crystal	space group	case	theory	remark	log10 of the equilibrium concentration of dissolved F in atoms per host atom at 100 °C	log10 of the equilibrium concentration of dissolved F in atoms per host atom at 400 °C	log10 of the equilibrium concentration of dissolved F in atoms per host atom at 800 °C
rhenium (Re)	No. 194	one fluorine atom captured by a single vacancy, equilibrated vacancies, P_F$_{2}$ = 1 bar, provided no compound phase forms	RPBE on rescaled r2SCAN geometries	not checked against measurements	-31.4	-19.2	-13.5
tantalum hemicarbide (Ta$_{2}$C)	No. 164	fluorine in an interstitial position ($\mathrm{F_{i}}$), F$_{2}$ partial pressure of 1 bar, provided no compound precipitates	r2SCAN	not checked against measurements; beyond the dilute limit, so only a formal value	7.7	2.0	-0.6